CoPtGe [F-43m] was studied in PET-OMat-S (machine-learned potential), where its heat of formation equals -0.19 eV/atom.

Within mBEEF, HfZr2SSe5 [P3m1, No. 156] (remark: doubtful: it includes the strain energy of another functional's geometry) is found to have a heat of formation of -1.47 eV/atom.

Nb4Cr [R-3m, No. 166] was studied in HSE06, where its heat of formation equals 0.25 eV/atom.

Within HSE06, GeMoO4 [I41md] is found to have a heat of formation of -1.74 eV/atom.

Cu3VO3Te [R3m] was studied in MS-B86bl, where its heat of formation equals -0.78 eV/atom.

ordered TiCuIn0.5Ga0.5 [P-6m2, No. 187] was studied in optB88-vdW (remark: doubtful: it includes the strain energy of another functional's geometry), where its heat of formation equals -0.16 eV/atom.

Within LDA, ordered PbHg0.5Zn1.5O3 [P3m1, No. 156] is found to have a heat of formation of -1.22 eV/atom.

Within optB88-vdW, Yb2AgRu3Si4 [C222] (remark: doubtful: it includes the strain energy of another functional's geometry) is found to have a heat of formation of -0.62 eV/atom.